Simulation summary

Calculations on gaseous HfH(NMe2)2 (name: bis(dimethylamido)hydridohafnium) with binary-encounter-Bethe (BEB) theory on G0W0 levels//ωB97X-D3(BJ) (remark: not checked against measurements) yield a total electron-impact ionization cross section at 50 eV of 22.8 Å², a total electron-impact ionization cross section at 70 eV of 23.6 Å², a total electron-impact ionization cross section at 100 eV of 22.6 Å², a total electron-impact ionization cross section at 200 eV of 17.7 Å², a total electron-impact ionization cross section at 500 eV of 10.2 Å² and a total electron-impact ionization cross section at 1000 eV of 6.18 Å².
Calculations on gaseous Co(NH2) (name: amidocobalt) with binary-encounter-Bethe (BEB) theory on G0W0 levels//ωB97X-D3(BJ) (remark: not checked against measurements; spin-contaminated) yield a total electron-impact ionization cross section at 50 eV of 7.14 Å², a total electron-impact ionization cross section at 70 eV of 7.67 Å², a total electron-impact ionization cross section at 100 eV of 7.77 Å², a total electron-impact ionization cross section at 200 eV of 6.81 Å², a total electron-impact ionization cross section at 500 eV of 4.48 Å² and a total electron-impact ionization cross section at 1000 eV of 2.86 Å².
With binary-encounter-Bethe (BEB) theory on G0W0 levels//ωB97X-D3(BJ), we obtain for gaseous RuH (name: ruthenium monohydride) (remark: not checked against measurements) a total electron-impact ionization cross section at 50 eV of 8.00 Å², a total electron-impact ionization cross section at 70 eV of 8.10 Å², a total electron-impact ionization cross section at 100 eV of 7.73 Å², a total electron-impact ionization cross section at 200 eV of 6.09 Å², a total electron-impact ionization cross section at 500 eV of 3.59 Å² and a total electron-impact ionization cross section at 1000 eV of 2.18 Å².
Calculations on gaseous Ir(EtCp)(CO)2 (name: dicarbonyl(ethylcyclopentadienyl)iridium) with binary-encounter-Bethe (BEB) theory on G0W0 levels//ωB97X-D3(BJ) (remark: not checked against measurements) yield a total electron-impact ionization cross section at 50 eV of 28.4 Å², a total electron-impact ionization cross section at 70 eV of 30.2 Å², a total electron-impact ionization cross section at 100 eV of 29.6 Å², a total electron-impact ionization cross section at 200 eV of 23.8 Å², a total electron-impact ionization cross section at 500 eV of 14.2 Å² and a total electron-impact ionization cross section at 1000 eV of 8.63 Å².
With binary-encounter-Bethe (BEB) theory on G0W0 levels//ωB97X-D3(BJ), we obtain for gaseous TaOI (name: iodooxotantalum) (remark: not checked against measurements; a ground state's spin is unsure) a total electron-impact ionization cross section at 50 eV of 12.3 Å², a total electron-impact ionization cross section at 70 eV of 12.4 Å², a total electron-impact ionization cross section at 100 eV of 11.6 Å², a total electron-impact ionization cross section at 200 eV of 8.90 Å², a total electron-impact ionization cross section at 500 eV of 5.11 Å² and a total electron-impact ionization cross section at 1000 eV of 3.08 Å².
With binary-encounter-Bethe (BEB) theory on G0W0 levels//ωB97X-D3(BJ), we obtain for gaseous Hf(OiPr)3 (name: triisopropoxohafnium) (remark: not checked against measurements) a total electron-impact ionization cross section at 50 eV of 35.0 Å², a total electron-impact ionization cross section at 70 eV of 37.1 Å², a total electron-impact ionization cross section at 100 eV of 36.3 Å², a total electron-impact ionization cross section at 200 eV of 29.0 Å², a total electron-impact ionization cross section at 500 eV of 17.1 Å² and a total electron-impact ionization cross section at 1000 eV of 10.4 Å².
With binary-encounter-Bethe (BEB) theory on Hartree-Fock orbitals with an ωB97M-V threshold, we obtain for gaseous P(NH2)(NHtBu)2 (name: aminobis(tert-butylamino)phosphine) (remark: not checked against measurements) a total electron-impact ionization cross section at 50 eV of 29.1 Å², a total electron-impact ionization cross section at 70 eV of 31.1 Å², a total electron-impact ionization cross section at 100 eV of 30.4 Å², a total electron-impact ionization cross section at 200 eV of 24.2 Å², a total electron-impact ionization cross section at 500 eV of 14.2 Å² and a total electron-impact ionization cross section at 1000 eV of 8.59 Å².
Calculations on gaseous Te(tBu) (name: (tert-butyl)tellurium) with binary-encounter-Bethe (BEB) theory on G0W0 levels//ωB97X-D3(BJ) (remark: not checked against measurements) yield a total electron-impact ionization cross section at 50 eV of 17.3 Å², a total electron-impact ionization cross section at 70 eV of 17.6 Å², a total electron-impact ionization cross section at 100 eV of 16.5 Å², a total electron-impact ionization cross section at 200 eV of 12.5 Å², a total electron-impact ionization cross section at 500 eV of 7.08 Å² and a total electron-impact ionization cross section at 1000 eV of 4.23 Å².
Calculations on gaseous Ru(Me-amd)2(CO)2 (name: dicarbonylbis(N,N'-dimethylacetamidinato)ruthenium) with binary-encounter-Bethe (BEB) theory on G0W0 levels//ωB97X-D3(BJ) (remark: not checked against measurements) yield a total electron-impact ionization cross section at 50 eV of 42.8 Å², a total electron-impact ionization cross section at 70 eV of 45.5 Å², a total electron-impact ionization cross section at 100 eV of 44.6 Å², a total electron-impact ionization cross section at 200 eV of 35.9 Å², a total electron-impact ionization cross section at 500 eV of 21.3 Å² and a total electron-impact ionization cross section at 1000 eV of 13.0 Å².
With binary-encounter-Bethe (BEB) theory on G0W0 levels//ωB97X-D3(BJ), we obtain for gaseous TaS (name: tantalum monosulfide) (remark: not checked against measurements; a ground state's spin is unsure) a total electron-impact ionization cross section at 50 eV of 10.9 Å², a total electron-impact ionization cross section at 70 eV of 10.7 Å², a total electron-impact ionization cross section at 100 eV of 9.78 Å², a total electron-impact ionization cross section at 200 eV of 7.19 Å², a total electron-impact ionization cross section at 500 eV of 4.01 Å² and a total electron-impact ionization cross section at 1000 eV of 2.38 Å².
With binary-encounter-Bethe (BEB) theory on G0W0 levels//ωB97X-D3(BJ), we obtain for gaseous ScCp (name: (cyclopentadienyl)scandium) (remark: not checked against measurements) a total electron-impact ionization cross section at 50 eV of 17.0 Å², a total electron-impact ionization cross section at 70 eV of 17.3 Å², a total electron-impact ionization cross section at 100 eV of 16.4 Å², a total electron-impact ionization cross section at 200 eV of 12.7 Å², a total electron-impact ionization cross section at 500 eV of 7.36 Å² and a total electron-impact ionization cross section at 1000 eV of 4.44 Å².
Calculations on gaseous Ta(OMe)2 (name: dimethoxotantalum) with binary-encounter-Bethe (BEB) theory on G0W0 levels//ωB97X-D3(BJ) (remark: not checked against measurements; a ground state's spin is unsure) yield a total electron-impact ionization cross section at 50 eV of 15.6 Å², a total electron-impact ionization cross section at 70 eV of 16.2 Å², a total electron-impact ionization cross section at 100 eV of 15.6 Å², a total electron-impact ionization cross section at 200 eV of 12.4 Å², a total electron-impact ionization cross section at 500 eV of 7.32 Å² and a total electron-impact ionization cross section at 1000 eV of 4.45 Å².